DFT results

AM05 gives SbNO [Cc] (remark: doubtful: it relaxed to a cell whose proportions differ from the given one's by over 8%) a calculated lowest direct bandgap of 1.636 eV.

MS1 gives ordered Sr2InHg3Sn1.5Ge2.5 [Fmm2] a density of states within about 0.4 eV of the Fermi energy of 0.284 states/eV per atom.

r2SCAN+D4 gives C2H6Zn [P21/c] (at a pressure of 2 GPa) (remark: doubtful) a hole eff. mass (directional harmonic avg.) of 1.795 m_e.

HSE06 gives La3Cd4 [Immm] (remark: doubtful) a density of states within about 0.2 eV of the Fermi energy of 0.755 states/eV per atom.

PET-MAD-S 1.6+D3(BJ) (machine-learned potential) predicts that ZnGaF5 [Immm] (under uniaxial strain of -1.5% in the [100] direction) has a strain energy of 2.012 meV atom⁻¹ and a longitudinal stress in uniaxial tension (+) or compression (−) of -3.539 GPa.

HSE06 predicts that stannite Cu2CdSiTe4 ((100) plane strained biaxially by -4.5%) has a calculated E_gap of 1.14 eV.

rSCAN gives Cs2KTiF6 [Fm-3m] a degree of spin polarisation around E_F of 100 % and a highest spin magnetic moment among all atomic sites of 0.907 μ_B.

r2SCAN gives MnAl2Pb [P63/mmc] a density of states within about 0.2 eV of the Fermi energy of 0.514 states/eV per atom and a degree of spin polarisation around E_F of -23.81 %.

MACE-MPA-0 (machine-learned potential) predicts that SrCd4Ge3 [P4/mmm] has an arithmetic mean of the Voigt and Reuss shear moduli of 13.22 GPa, an aggregate Young's modulus Y (VRH) of 36.01 GPa, an elastic constant C11 of 64.31 GPa, an elastic constant C12 of 25.67 GPa, an elastic constant C13 of 37.83 GPa and an elastic constant C33 of 62.41 GPa.

SOGGA gives Fe2Rh5Si [Pbam] a density of states within about 0.4 eV of the Fermi energy of 0.944 states/eV per atom, a degree of spin polarisation around E_F of -5.67 % and a highest spin magnetic moment among all atomic sites of 3.090 μ_B.

PET-OMat-S+D3(BJ) (machine-learned potential) gives ordered Mg0.5Hg0.25Zn0.25S [I-42m] (shear strain of +2.25% between the [100] and [001] directions) a strain energy of 0.986 meV atom⁻¹ and a shear stress of 0.634 GPa.

HSE06 gives Ba2BiBr [R-3m] (constrained to the Ba2BiI lattice) a calculated E_gap of 1.55 eV.